Calculations on single Na atom on freestanding monolayer 1H-WS2 with an O_S substitutional defect in the upper face with rev-vdW-DF2 on r²SCAN+rVV10 geometries (remark: not checked against measurements) yield a top-to-bottom penetration barrier (Eb) from the as-landed adsorbed state of 8.37 eV and a through-sheet diffusion barrier from below, starting at the landing site of 8.01 eV.

With r²SCAN+rVV10, we obtain for single bismuth adatom on suspended monolayer GaSe without defects (remark: not checked against measurements; assumes that the spin changes freely) a permeation barrier across the sheet, referenced to the landing site of 2.54 eV.

With RPBE on r²SCAN+rVV10 geometries, we obtain for single Ti atom on suspended single-layer InSe with one V_Se in the top face (remark: not checked against measurements; from below, a trap on the path costs more to leave; leaving the opening costs more) a top-to-bottom penetration barrier (Eb) from the as-landed adsorbed state of 0.70 eV and a through-sheet diffusion barrier from below, starting at the landing site of 0.79 eV.

With rev-vdW-DF2 on r²SCAN+rVV10 geometries, we obtain for one In atom on free-standing graphene with a single C vacancy whose 3 rim atoms are replaced by N (remark: not checked against measurements) a permeation barrier across the sheet, referenced to the landing site of 5.28 eV.

With HSE06+rVV10 on r²SCAN+rVV10 geometries, we obtain for Sr (single atom) / free-standing pristine hexagonal SiO2 bilayer (remark: not checked against measurements) a permeation barrier across the sheet, referenced to the landing site of 1.76 eV.

With RPBE on r²SCAN+rVV10 geometries, we obtain for a lone Mo atom on unsupported monolayer 1H-MoS2 with one S vacancy on the upper face, under 4% in-plane biaxial tension (remark: not checked against measurements; the top is a crossing of two electronic states; a lower path may be missing; a trap on the path costs more to leave; leaving the opening costs more) a top-to-bottom penetration barrier (Eb) from the as-landed adsorbed state of 2.12 eV and a through-sheet diffusion barrier from below, starting at the landing site of 2.37 eV.

With rev-vdW-DF2 on r²SCAN+rVV10 geometries, we obtain for a lone Sn adatom on suspended monolayer graphene with a Stone-Wales defect (remark: not checked against measurements) a permeation barrier across the sheet, referenced to the landing site of 6.50 eV.

With r²SCAN+rVV10, we obtain for one Ti atom on free-standing pristine monolayer 1H-MoSe2 (remark: not checked against measurements; a trap on the path costs more to leave; assumes that the spin changes freely) a permeation barrier across the sheet, referenced to the landing site of 0.80 eV.

With rev-vdW-DF2 on r²SCAN+rVV10 geometries, we obtain for one Ta atom on free-standing monolayer 1T-SnS2 with two S vacancies, one in each face and as close as they can be (remark: not checked against measurements; a trap on the path costs more to leave) a permeation barrier across the sheet, referenced to the landing site of 0.81 eV.

Calculations on one niobium atom on an unsupported 1H-phase WS2 monolayer with one sulfur vacancy on the upper side with rev-vdW-DF2 on r²SCAN+rVV10 geometries (remark: not checked against measurements; from below, a trap on the path costs more to leave) yield a top-to-bottom penetration barrier (Eb) from the as-landed adsorbed state of 4.34 eV and a through-sheet diffusion barrier from below, starting at the landing site of 1.38 eV.

With rev-vdW-DF2 on r²SCAN+rVV10 geometries, we obtain for one Au atom on free-standing monolayer 1H-MoSe2 with a vacancy of one Mo and three of its Se neighbours (cut from the upper face) (remark: not checked against measurements; a trap on the path costs more to leave; from below, a trap on the path costs more to leave; leaving the opening costs more) a top-to-bottom penetration barrier (Eb) from the as-landed adsorbed state of 0.23 eV and a through-sheet diffusion barrier from below, starting at the landing site of 0.09 eV.

With RPBE on r²SCAN+rVV10 geometries, we obtain for one Pt atom on free-standing monolayer 1H-MoS2 with one S vacancy in the upper face, at 2% biaxial tension (remark: not checked against measurements) a top-to-bottom penetration barrier (Eb) from the as-landed adsorbed state of 4.66 eV and a through-sheet diffusion barrier from below, starting at the landing site of 2.16 eV.

Calculations on a single Ag adatom on free-standing monolayer h-BN with one B monovacancy under 6% biaxial tensile strain with r²SCAN+rVV10 (remark: not checked against measurements; leaving the opening costs more) yield a permeation barrier across the sheet, referenced to the landing site of 0.64 eV.

With HSE06+rVV10 on r²SCAN+rVV10 geometries, we obtain for one Bi atom on free-standing monolayer 1H-MoS2 with Nb in place of one Mo (remark: not checked against measurements; assumes that the spin changes freely) a permeation barrier across the sheet, referenced to the landing site of 8.03 eV.

With RPBE on r²SCAN+rVV10 geometries, we obtain for a single Ir adatom on free-standing pristine monolayer h-BN under 4% biaxial tensile strain (remark: not checked against measurements) a permeation barrier across the sheet, referenced to the landing site of 3.79 eV.

Calculations on one Sc atom on free-standing monolayer h-BN with a single B vacancy whose 3 rim atoms are replaced by O with rev-vdW-DF2 on r²SCAN+rVV10 geometries (remark: not checked against measurements) yield a permeation barrier across the sheet, referenced to the landing site of 1.82 eV.